| Crystal | Space group | Functional | Surface energy σ [J/m2] |
|---|---|---|---|
| (010)-oriented CsYHgTe3 surface | Cmcm, #63 | r2SCAN+rVV10 | 0.29 |